gaseous NiCl2(C2H4), name: dichloro(ethylene)nickel; ωB97M-V without VV10//ωB97X-D3(BJ); total dipole moment: 3.72 D
AlH(CH3)2Br* → AlH(CH3)2* + Br* step on the Al-terminated γ-TiAl(110) slab; r2SCAN+rVV10//rev-vdW-DF2 (remark: this method puts whole depositions too far uphill; a bond is so stretched that an adsorbate may be little more than its pieces; the slab's lower magnetic state isn't used); energy change of the surface reaction, each species adsorbed on its own: 0.15 eV
the gas-phase ion-pair formation e⁻ + ScCl2Br → ScClBr⁺ + Cl⁻ + e⁻; CCSD(T)//ωB97X-D3(BJ) (remark: not checked against measurements); thermochemical threshold at 0 K: 8.80 eV
NbSi2 [P6222, hexagonal], antisite silicon on the niobium sublattice; r2SCAN + dilute-defect thermodynamics (remark: not checked against measurements); effective defect formation energy E_f,eff from the local Arrhenius slope of concentration at 300 °C, stoichiometric compound: 3.34 eV; Arrhenius formation energy at 300 °C in Nb-rich material (0.2 at.% excess Nb): 6.88 eV; Arrhenius formation energy at 300 °C in Si-rich material (0.2 at.% excess Si): -0.01 eV
gaseous HfCl2(OEt)⁺, singlet, cation of: dichloro(ethoxo)hafnium; ωB97X-D3(BJ); zero-point energy: 1.997 eV
non-polar orthorhombic (Pbcn) HfO2 with Zr on 75% of the cation sites, with the dopants filling adjacent cation planes in turn, normal to the polar phase's b axis, no external stress, supercell composition Zr24Hf8O64; HSE06 on r2SCAN+rVV10 geometries (remark: not checked against measurements); ΔE relative to the polar Pca2_1 phase: 31.9 meV per formula unit
fluorinated cubic bixbyite In2O3(111) (initial bridging F density 3.4 nm⁻²) at an adsorbed HF coverage of 3.4 nm⁻², periodic surface cell, 1.78 nm² in area; RPBE//r2SCAN+rVV10 (remark: a rebuilt layer, which a real surface needn't reach); modification-induced vacuum level shift, measured against the potential deep inside the slab: 0.19 eV
gaseous Pb(NH2)4; PBE0-D3(BJ); central-atom-to-ligand Pb-N distance: 2.130 Å; IAO atomic charge at the Pb centre: 1.39 e; QTAIM charge on the central Pb: 1.72 e
amorphous In-Ga-Zn oxide (In:Ga:Zn = 2:1:1), In atom (bonded to 5 O at 2.06 to 2.19 Å), defect-free, quenched sample 7; HSE06 on r2SCAN geometries (remark: such values missed their lab check, which had only other elements; a learned potential made the glass); ¹¹⁵In quadrupolar coupling constant C_Q: 135 MHz
amorphous Si2N2O with 1.7 NH2, 3.4 OH and 3.4 NH per nm², reaction N-H* + PH2(tBu) → N-PH2* + isobutane (PH2(tBu) = (tert-butyl)phosphine), 1.18 nm² cell, gas at 10 Pa; transition-state theory on ωB97M-V//r2SCAN+rVV10 (remark: r2SCAN+rVV10 missed its lab check on sticking probabilities; its edge-sharing tetrahedra may be unusually reactive; one patch of a glass that a learned potential made; the slab has a lower form; with estimated vibrations); log10(net TOF / s⁻¹) at 150 °C, without competing reactions: -34.2; log10(net TOF / s⁻¹) at 250 °C, without competing reactions: -27.8; log10(net TOF / s⁻¹) at 350 °C, without competing reactions: -23.4; log10(net TOF / s⁻¹) at 450 °C, without competing reactions: -20.2
GaN, molybdenum interstitial defect, total magnetic moment 2 μB for q = +4 and 3 μB for q = +3, metastable configuration at q = +4; HISS (remark: an unsure charge correction); total mass-weighted distortion ΔQ (+4/+3): 2.49 amu^½ Å; peak atomic displacement for the +4/+3 charge-state pair: 0.15 Å
3C-SiC [F-43m, cubic], Cr_i migration, path: the lowest for long-range travel, charge +1; r2SCAN (remark: not checked against measurements); lowest principal component of the activation elastic dipole tensor, transition state minus the orientation average of the ground state (positive if the crystal expands): -6.4 eV; ΔP2 (ΔP1 ≤ ΔP2 ≤ ΔP3), principal values of the saddle-point elastic dipole minus the orientation-averaged ground-state dipole, positive = expansive: 11.6 eV; maximum eigenvalue of the elastic dipole difference P_saddle − ⟨Pgs⟩, with ⟨ ⟩ the average over orientations (positive = expansive): 11.6 eV
monoclinic (P21/c) HfO2 with Sm on 18.8% of the cation sites and compensating vacancies on 4.69% of the O sites, stress-free, one quasi-random Hf26Sm6O61 cell; r2SCAN; mean static relative permittivity at constant strain: 17.8; minimum principal static dielectric constant (clamped, constant strain): 15.7; intermediate principal static dielectric constant (strain-clamped): 18.4; largest principal low-frequency dielectric constant, clamped (fixed strain): 19.3
Me-amd adsorbed on Al-terminated θ-CuAl2(001) precovered with 10.9 Al per nm², 1.46 nm² cell, Me-amd: N,N'-dimethylacetamidinate; rev-vdW-DF2 (remark: this method missed its lab check on clean surfaces); formation energy relative to CH4(g), NH3(g) and H2(g): 2.40 eV; ΔΔE_ads vs. clean surface (positive = weaker binding): 0.01 eV
TaC [Fm-3m], interstitial B, most stable site, B next to 3 C and 1 Ta, B taken from α-rhombohedral B; r2SCAN (remark: not checked against measurements); energy of solution ΔE_sol (ZPE not included): 3.98 eV
loss of one H atom from adsorbed CH3C(CH2)NCCHN to the Co/Si-terminated CoSi(100) surface, leaving CH3C(CH)NCCHN* and H*; rev-vdW-DF2 (remark: this method missed its lab check); forward activation barrier from the adsorbed reactant: 0.75 eV